compound & symmetry & observed & theory & result \\
\hline
Fe3N & C2221 & Fe3N (ε, P6322): saturation moment per atom = 1.49 μB (298 K) & DFT-r2SCAN & total magnetic moment per atom 0.0 Bohr magnetons per atom \\
RbH$_2$Br$_2$Cl & Imm2, #44 & - & r2SCAN+rVV10 & crystal density 2.96 g/cm3; decomposition energy (negative if stable) 18 meV/atom; cohesive energy of the solid 2.60 eV atom⁻¹ \\